First-principles data

r²SCAN gives InNi₄Y(010) [No. 65] (remark: on the Ni side of (010), next to Ni) an energy barrier for NH₃ dissociation from the molecularly adsorbed state (r²SCAN) of 0.88 eV, a r2SCAN activation energy for NH₃ dissociation from the gas phase of 0.12 eV, an EFS(NH₃ dissociation, adjacent fragments, r²SCAN) of -1.01 eV and a r2SCAN transition-state energy for NH₃ dissociation of 0.12 eV.